DFT results

When Sn7Au2Ni4 (space group C2/m) is calculated with HSE, the electronic DOS in a window of about ±0.4 eV centered on the Fermi energy is 0.284 states/eV per atom. We ran mBEEF on P substituting for O (site 1 of 3) in Ga2Al3O8 (space group C2/m) (1 in 16) and found that its electronic DOS in a window of about ±0.4 eV centered on the Fermi energy is 0.102 states/eV per atom. We ran r2SCAN+rVV10 on a Ni-for-Au substitution in AgAuHf (space group P4/nmm) (1/8 substitution) and found that its electronic DOS in a window of about ±0.4 eV centered on the Fermi energy is 0.394 states/eV per atom. We ran LAK on a neutral vacancy on the P sublattice in CuMgPI (space group Pmm2) (32-atom supercell) and found that its electronic DOS in a window of about ±0.4 eV centered on the Fermi energy is 0.231 states/eV per atom. When a neutral vacancy on the vanadium sublattice (site 1 of 2) in WV2 (space group P63/mmc) (36-atom supercell) is calculated with r2SCAN+D3(BJ), the electronic DOS in a window of about ±0.4 eV centered on the Fermi energy is 0.690 states/eV per atom. We ran MS-B86bl on PtRhY (space group C2/m) and found that its electronic DOS in a window of about ±0.4 eV centered on the Fermi energy is 0.738 states/eV per atom. When As substituting for Si (site 2 of 2) in Pd2Si (space group P31m) (1 in 9) is calculated with vdW-DF-C09, the electronic DOS in a window of about ±0.4 eV centered on the Fermi energy is 0.204 states/eV per atom. When a neutral Mg-on-Ga antisite in GaMgSrGe2 (space group I-4m2) (25-atom supercell) is calculated with r2SCAN+rVV10, the electronic DOS in a window of about ±0.4 eV centered on the Fermi energy is 0.337 states/eV per atom.